IrLiO$_{6}$Pb$_{2}$ (space group R3) was studied in r²SCAN, where its V/N equals 12.6 Å³/atom.